Calculations on a Tl-for-In substitution in AlInLa in Pnma (25% Tl substitution) with vdW-DF-cx yield a D(E) averaged from about 0.4 eV below to about 0.4 eV above E_F of 0.685 states/eV per atom.
Calculations on Ag4Au5Zn4 in I4/m with SG4 yield a D(E) averaged from about 0.4 eV below to about 0.4 eV above E_F of 0.290 states/eV per atom.
With r2SCAN, we obtain for a neutral vacancy on the S sublattice in SSiY2 in I4_1/amd (32-atom supercell) a D(E) averaged from about 0.4 eV below to about 0.4 eV above E_F of 0.270 states/eV per atom.
Calculations on a Cu-for-Co substitution in CoGaMn2 in F-43m (1 of 8 replaced) with r2SCAN yield a D(E) averaged from about 0.4 eV below to about 0.4 eV above E_F of 0.332 states/eV per atom, a spin polarisation near the Fermi level of 15.72 %, a total magnetization of the cell of 66 μB and a largest local spin magnetic moment μ_spin of 3.774 μB.
Calculations on a neutral As vacancy in In3AsSb2 in P1 (36-atom cell) with HSE06 (remark: doubtful: a label or description may not fit the structure that was computed) yield a D(E) averaged from about 0.4 eV below to about 0.4 eV above E_F of 0.346 states/eV per atom.
With HSE06, we obtain for a Re-for-W substitution in Rh3W in P6_3/mmc (16.7% Re substitution) a D(E) averaged from about 0.4 eV below to about 0.4 eV above E_F of 0.587 states/eV per atom.
With SOGGA, we obtain for TaZn2Ga4 in I4/mmm a D(E) averaged from about 0.4 eV below to about 0.4 eV above E_F of 0.358 states/eV per atom.
Calculations on InMg7 in C2/m with HISS yield a D(E) averaged from about 0.4 eV below to about 0.4 eV above E_F of 0.346 states/eV per atom.